zinc-blende ZnS (F-43m), O migration by the vacancy mechanism, path: the lowest for long-range travel, on S's site, paired with a vacancy of S, charge 0 by HSE06 (remark: not checked against measurements) -> migration barrier 2.59 eV